DFT results

crystal; symmetry; case; theory; remark; result; lab value
Li₂ScTaRh₄; R3̄m, #166; -; PBE; -; density of states N(E) averaged over approximately EF ± 0.2 eV 0.459 states/eV per atom; -
alpha-quartz SiO₂; -; -1.2% biaxial strain in the (0001) plane; PBEsol; -; "a-axis length 4.899 Å; lattice constant c 5.464 Å; ρ 2.635 g cm⁻³; mean NN distance 1.620 Å; minimum first-shell distance around Si 1.620 Å; longest Si–neighbour distance in the first coordination sphere 1.625 Å"; "unstrained SiO2 (low quartz (α quartz), P3121): a = 4.913, c = 5.405 Å; unstrained SiO2 (β-quartz (low-temperature form, trigonal), P3121): density = 2.65 g/cm³ (293 K)"
Al₂PCl₂Br; P2/m, #10; +1.5% shear strain between [001] and [010]; HSEsol; doubtful: the cell may not be fully relaxed; theoretical bandgap energy 2.68 eV; -
K₃SbS₃; R3c, #161; -; HSE06@PBE; -; theoretical smallest direct gap 3.496 eV; -
YSc₄N₅; C2/m, #12; -2% biaxial strain in the (001) plane; PET-OMat-S (machine-learned potential); -; "total energy per atom referenced to zero strain 13.17 meV/atom; average in-plane stress (tensile positive) -8.928 GPa"; -
Cd₂Zr₂P₃Cl₃; C2/m, #12; +1% uniaxial strain along [001]; PBE+D3(BJ); -; "longest P–neighbour distance in the first coordination sphere 2.696 Å; mean transverse normal strain -0.438 %"; -
PtCu4; Immm; -; MACE-MPA-0 (machine-learned potential); without LO-TO splitting; ω_max(Γ) 218 cm-1; -
Co₃Ni₂Ag; P3̄m1, #164; -; PBE; -; magnetization M 1.07 μ_B/atom; -
SrZrPt₂Bi₂; R3m, #160; +2.25% biaxial strain in the (0001) plane; LDA; doubtful; density of states N(E) averaged over approximately EF ± 0.2 eV 0.103 states/eV per atom; -
Ga₅AlP₃As₃; Pmm2, #25; -; HSE06@PBE; -; theoretical bandgap energy 2.03 eV; -
YScAlN₃; P3m1, #156; -1.2% uniaxial strain along [1-100]; PBE; -; theoretical bandgap energy 0.25 eV; -
WSbI; P-6m2; -; rev-vdW-DF2; -; "a-axis length 3.372 Å; lattice constant c 14.73 Å; ρ 9.898 g cm⁻³; mean NN distance 2.808 Å; minimum first-shell distance around W 2.794 Å; longest W–neighbour distance in the first coordination sphere 2.822 Å"; -
Pd₄Au₃Ag; C2/m, #12; -; MACE-MPA-0 (machine-learned potential); without LO-TO splitting; ω_max(Γ) 173 cm-1; -
TiZr₂TaSi₄; Pmm2, #25; -; PBEsol; -; "a-axis length 3.686 Å; b 7.442 Å; lattice constant c 4.799 Å; ρ 6.604 g cm⁻³; mean NN distance 2.612 Å"; -
GaAlSb₂; Cm, #8; -; rSCAN; -; theoretical bandgap energy 0.81 eV; -
AgAu2In; F-43m; -; PBEsol; -; formation enthalpy -0.11 eV per atom; -
TiHfCN; P4/mmm, #123; -1.6% uniaxial strain along [001]; PBEsol; -; "a-axis length 3.161 Å; lattice constant c 4.300 Å; ρ 9.757 g cm⁻³; mean NN distance 2.150 Å; minimum first-shell distance around Hf 2.150 Å; longest Hf–neighbour distance in the first coordination sphere 2.235 Å"; -
CaMgTe₂; P3m1, #156; +2.4% biaxial strain in the (0001) plane; GW (G0W0 from PBE); -; theoretical smallest direct gap 3.256 eV; -
PbZnO2; P4/nmm; +1% biaxial strain in the (001) plane; LDA; -; electron effective mass 0.25 mₑ; -
HfNbAlC; P6₃mc, #186; -; MACE-MPA-0 (machine-learned potential); -; ΔE vs. P3̄m1 order 17.93 meV/atom; -
6H-SiC; P6₃mc, #186; +3% biaxial strain in the (0001) plane; GFN1-xTB (tight binding); -; "direction-averaged hole mass mh (harmonic mean) 0.747 mₑ; total energy per atom referenced to zero strain 29.44 meV/atom; average in-plane stress (tensile positive) 13.24 GPa"; unstrained SiC (6H, P63mc): hole mass = 1 m_e
HfTi₃O₈; C222, #21; -3% biaxial strain in the (001) plane, other dimensions held; GFN1-xTB (tight binding); -; "total energy per atom referenced to zero strain 17.34 meV/atom; average in-plane stress (tensile positive) -9.192 GPa"; -
ZrSnPtSe6; R3; +1.6% biaxial strain in the (0001) plane, other dimensions held; HSE06@PBE; -; theoretical smallest direct gap 1.520 eV; -
AlBiFe₂O₆; R3, #146; -; mBJ; -; theoretical smallest direct gap 1.922 eV; -